First-principles data

| Formula | Symmetry | Case | Method | Remark | Result | measured |
|---|---|---|---|---|---|---|
| InVO₄ | Cmmm, orthorhombic | - | PBE | - | hole mass (harmonic mean over directions) 2.066 m_e | - |
| Tl2SnPbI6 | P4/mmm | - | PW91 | - | hole mass (harmonic mean over directions) 0.046 m_e | - |
| YGa4BN6 | P3m1 | - | PBEsol | - | hole mass (harmonic mean over directions) 1.139 m_e | - |
| Sr₄IBr₇ | Cm, monoclinic | in the Ca₄IBr₇ lattice | AM05 | doubtful | hole mass (harmonic mean over directions) 2.117 m_e | - |
| KLaHfO₄ | P4/nmm, tetragonal | - | PBEsol | doubtful | hole mass (harmonic mean over directions) 6.197 m_e | - |
| KSbO₂ | R3̄m, rhombohedral | - | rev-vdW-DF2 | doubtful: the gap is so narrow that the bands may be inverted | hole mass (harmonic mean over directions) 2.086 m_e | - |
| ScAlO3 | R3m | - | TPSS | - | hole mass (harmonic mean over directions) 0.997 m_e | - |
| TiO2 | P3121 | -0.5% uniaxial strain along [11-20] | GFN1-xTB (tight binding) | - | hole mass (harmonic mean over directions) 2.620 m_e; energy relative to the unstrained cell 0.064 meV/atom; uniaxial stress, positive in tension -0.241 GPa | unstrained TiO2 (anatase, I41/amd): hole mass = 0.8 m_e |
| In₂AlN₃ | Immm, orthorhombic | in the Sc₂AlN₃ lattice | PBEsol | - | hole mass (harmonic mean over directions) 0.523 m_e; shear modulus (Hill average) 158.1 GPa; Young's modulus (Hill average) 401.3 GPa; Poisson's ratio (Hill average) 0.269; longitudinal speed of sound in a polycrystal 7.893 km/s | - |
| MgZn₄S₃Se₂ | R3m, rhombohedral | [11̄00] axis strained uniaxially by +1.2% | PBE | - | hole mass (harmonic mean over directions) 0.390 m_e; energy relative to the unstrained cell 0.674 meV/atom; uniaxial stress, positive in tension 0.899 GPa | - |
| LaFeAl2O6 | I-42m | - | PBEsol | not the ground state | hole mass (harmonic mean over directions) 0.895 m_e; largest spin moment on one atom 3.703 μB | - |
| La₂PbHfO₆ | R3̄, rhombohedral | - | LDA | - | hole mass (harmonic mean over directions) 0.898 m_e | - |